DFT results

- LiSi (P-43m): r²SCAN+rVV10 ρ 1.57 g/cm³, E<sub>compound</sub> − E<sub>competing</sub> phases 456 meV atom⁻¹, E<sub>coh</sub> 2.97 eV atom⁻¹, Fermi-level density of states 0.27 per eV per atom; vs experiment: LiSi (I41/a): density 1.852 g/cm³
- Ta4AlC3 (P63/mmc): DFT (PBEsol) ρ 12.95 g/cm³, Fermi-level density of states 0.34 per eV per atom; vs experiment: density 13.18 g/cm³
- BeHf<sub>2</sub>B<sub>3</sub> (P6<sub>3</sub>/mmc): r2SCAN meta-GGA ρ 10.50 g/cm³, E<sub>coh</sub> 6.70 eV atom⁻¹, Fermi-level density of states 0.21 per eV per atom
- CrBaCsF<sub>6</sub> (P6<sub>3</sub>mc): r²SCAN+U ρ 4.94 g/cm³, E<sub>compound</sub> − E<sub>competing</sub> phases 28 meV atom⁻¹
- IrV<sub>6</sub>Si (Pm-3): r2SCAN meta-GGA ρ 8.31 g/cm³, E<sub>compound</sub> − E<sub>competing</sub> phases 19 meV atom⁻¹, E<sub>coh</sub> 5.49 eV atom⁻¹, Fermi-level density of states 1.04 per eV per atom
- Cs2HgNiCl6 (Fm-3m): r²SCAN+rVV10 ρ 4.68 g/cm³, E<sub>compound</sub> − E<sub>competing</sub> phases 33 meV atom⁻¹, E<sub>coh</sub> 3.07 eV atom⁻¹
- MnHg (Pnma): r2SCAN meta-GGA ρ 11.50 g/cm³, E<sub>compound</sub> − E<sub>competing</sub> phases 90 meV atom⁻¹, E<sub>coh</sub> 1.76 eV atom⁻¹, Fermi-level density of states 0.40 per eV per atom
- SnTl<sub>4</sub>Te<sub>3</sub> (I4/mcm): DFT (PBE) ρ 8.20 g/cm³, E<sub>compound</sub> − E<sub>competing</sub> phases 6 meV atom⁻¹, E<sub>coh</sub> 2.60 eV atom⁻¹, Fermi-level density of states 0.00 per eV per atom; vs experiment: density 8.53 g/cm³ (tetragonal, directly measured)
- Hf<sub>2</sub>N<sub>2</sub>S (P-3m1): r2SCAN meta-GGA ρ 9.74 g/cm³, E<sub>compound</sub> − E<sub>competing</sub> phases 15 meV atom⁻¹, E<sub>coh</sub> 7.07 eV atom⁻¹
- scheelite-type BiLiF<sub>4</sub>: r²SCAN+U ρ 6.22 g/cm³, E<sub>compound</sub> − E<sub>competing</sub> phases -1 meV atom⁻¹
- Pb<sub>2</sub>Rh<sub>3</sub>K (P6/mmm): r2SCAN meta-GGA ρ 9.74 g/cm³, E<sub>compound</sub> − E<sub>competing</sub> phases 176 meV atom⁻¹, E<sub>coh</sub> 3.80 eV atom⁻¹, Fermi-level density of states 0.66 per eV per atom
- CrO<sub>3</sub> (Ama2), no spin: r2SCAN meta-GGA ρ 2.82 g/cm³, E<sub>coh</sub> 4.64 eV atom⁻¹; vs experiment: CrO3 (Ama2): density 2.8 g/cm³, cohesive energy 1733.6 kJ/mol (298 K)
- TiHfSr<sub>2</sub>O<sub>6</sub> (I4/m): r2SCAN meta-GGA ρ 6.47 g/cm³, E<sub>compound</sub> − E<sub>competing</sub> phases 13 meV atom⁻¹, E<sub>coh</sub> 6.71 eV atom⁻¹
- TiMnBr<sub>5</sub> (C2/m): r²SCAN+U+rVV10 ρ 4.22 g/cm³, E<sub>compound</sub> − E<sub>competing</sub> phases 38 meV atom⁻¹
- AuAgF<sub>6</sub> (P4<sub>2</sub>/mcm): DFT (PBE) ρ 6.05 g/cm³, E<sub>compound</sub> − E<sub>competing</sub> phases 32 meV atom⁻¹, E<sub>coh</sub> 2.59 eV atom⁻¹
- Ag<sub>3</sub>CsS<sub>2</sub> (C2/m): r²SCAN+rVV10 ρ 6.08 g/cm³, E<sub>compound</sub> − E<sub>competing</sub> phases -16 meV atom⁻¹, E<sub>coh</sub> 3.25 eV atom⁻¹
- ScMg<sub>2</sub>Cl<sub>7</sub> (C2/m): r²SCAN+rVV10 ρ 2.42 g/cm³, E<sub>compound</sub> − E<sub>competing</sub> phases 17 meV atom⁻¹, E<sub>coh</sub> 4.03 eV atom⁻¹
- PbCdSr (Pnma): r2SCAN meta-GGA ρ 7.40 g/cm³, E<sub>compound</sub> − E<sub>competing</sub> phases 14 meV atom⁻¹, E<sub>coh</sub> 2.45 eV atom⁻¹, Fermi-level density of states 0.19 per eV per atom
- PtAcYS<sub>3</sub> (Cmcm): r2SCAN meta-GGA ρ 7.64 g/cm³, E<sub>compound</sub> − E<sub>competing</sub> phases 137 meV atom⁻¹, E<sub>coh</sub> 5.64 eV atom⁻¹
- KNaTiF6 (P4/nmm): DFT (PBEsol) ρ 2.58 g/cm³
- CaVO2 (Fd-3m): r2SCAN meta-GGA ρ 4.45 g/cm³, E<sub>compound</sub> − E<sub>competing</sub> phases 32 meV atom⁻¹, E<sub>coh</sub> 5.82 eV atom⁻¹
- PtDySi (Pnma): r2SCAN meta-GGA ρ 11.54 g/cm³, E<sub>compound</sub> − E<sub>competing</sub> phases 10 meV atom⁻¹, Fermi-level density of states 0.39 per eV per atom
- V<sub>2</sub>MnO<sub>6</sub> (C222): r2SCAN meta-GGA ρ 2.41 g/cm³, E<sub>compound</sub> − E<sub>competing</sub> phases 57 meV atom⁻¹, E<sub>coh</sub> 5.70 eV atom⁻¹
- YNdO<sub>3</sub> (Cmc2<sub>1</sub>): r2SCAN meta-GGA ρ 6.30 g/cm³, E<sub>compound</sub> − E<sub>competing</sub> phases 40 meV atom⁻¹